Computed values

[PET-OMat-S (machine-learned potential)] SnHf3 in No. 223 (remark: without LO-TO splitting): highest Γ-point phonon frequency = 202 cm⁻¹